Q: What does HSE06 on r2SCAN+rVV10 geometries give for La-substituted GaN in the layered hexagonal phase, kept flat, with La at 8.33% cation-site occupancy (Ga44La4N48 SQS supercell, one configuration, coherent with wurtzite (0001) at -3% biaxial strain) (remark: not checked against measurements)?
A: The energy above the wurtzite film is 534.0 meV per formula unit.

Q: What does HSE06 on r2SCAN+rVV10 geometries give for planar-constrained hexagonal h-AlN with 8.33% of the cations replaced by Zn and 8.33% by Si (Al40Zn4Si4N48 SQS supercell, one configuration, coherent with wurtzite (0001) at -3% biaxial strain) (remark: not checked against measurements)?
A: The energy above the wurtzite film is 688.5 meV per formula unit.

Q: What does r2SCAN meta-GGA give for layered hexagonal (held flat) GaN with Lu on 8.33% of the cation sites (clamped to the wurtzite phase's (0001) plane at +2% biaxial strain, one quasi-random Ga44Lu4N48 cell) (remark: not checked against measurements)?
A: The energy above the wurtzite film is 419.6 meV per formula unit.

Task: estimate the HSE06 on r2SCAN+rVV10 geometries result for planar-constrained hexagonal h-AlN with 16.7% of the cations replaced by Mg and 8.33% by Ta (Al36Mg8Ta4N48 SQS supercell, one configuration, coherent with wurtzite (0001) at +3% biaxial strain) (remark: not checked against measurements).
Answer: energy above the wurtzite film 124.4 meV per formula unit

Task: estimate the r2SCAN meta-GGA result for La-substituted Al0.67Sc0.33N in the layered hexagonal phase, kept flat, with La at 16.7% cation-site occupancy (Al24Sc16La8N48 SQS supercell, one configuration, coherent with wurtzite (0001) at -3% biaxial strain) (remark: not checked against measurements).
Answer: energy above the wurtzite film 366.3 meV per formula unit

Q: What does DFT (PBEsol) give for Sc-substituted GaN in the layered hexagonal phase, kept flat, with Sc at 8.33% cation-site occupancy (Ga44Sc4N48 SQS supercell, one configuration, coherent with wurtzite (0001) at +1% biaxial strain) (remark: not checked against measurements)?
A: The energy above the wurtzite film is 438.9 meV per formula unit.

Q: What does DFT-LDA give for layered hexagonal (held flat) Al0.67Sc0.33N with Ga on 16.7% of the cation sites (clamped to the wurtzite phase's (0001) plane at +1% biaxial strain, one quasi-random Al24Sc16Ga8N48 cell) (remark: not checked against measurements)?
A: The energy above the wurtzite film is 166.6 meV per formula unit.

Q: What does HSE06 on r2SCAN+rVV10 geometries give for B-substituted GaN in the layered hexagonal phase, kept flat, with B at 8.33% cation-site occupancy (Ga44B4N48 SQS supercell, one configuration, coherent with wurtzite (0001) at -1% biaxial strain) (remark: not checked against measurements)?
A: The energy above the wurtzite film is 508.5 meV per formula unit.

Task: estimate the HSE06 on r2SCAN+rVV10 geometries result for Sc-substituted AlN in the layered hexagonal phase, kept flat, with Sc at 33.3% cation-site occupancy (Al32Sc16N48 SQS supercell, one configuration, coherent with wurtzite (0001) at 0% biaxial strain) (remark: not checked against measurements).
Answer: energy above the wurtzite film 227.4 meV per formula unit

Task: estimate the r2SCAN meta-GGA result for B-substituted Al0.67Sc0.33N in the layered hexagonal phase, kept flat, with B at 16.7% cation-site occupancy (Al24Sc16B8N48 SQS supercell, one configuration, coherent with wurtzite (0001) at -3% biaxial strain) (remark: not checked against measurements).
Answer: energy above the wurtzite film 251.6 meV per formula unit

Q: What does r2SCAN+rVV10 give for Sc-substituted GaN in the layered hexagonal phase, kept flat, with Sc at 33.3% cation-site occupancy (Ga32Sc16N48 SQS supercell, one configuration, coherent with wurtzite (0001) at -1% biaxial strain) (remark: not checked against measurements)?
A: The energy above the wurtzite film is 380.8 meV per formula unit.

Q: What does DFT-LDA give for In-substituted AlN in the layered hexagonal phase, kept flat, with In at 8.33% cation-site occupancy (Al44In4N48 SQS supercell, one configuration, coherent with wurtzite (0001) at -3% biaxial strain) (remark: not checked against measurements)?
A: The energy above the wurtzite film is 720.3 meV per formula unit.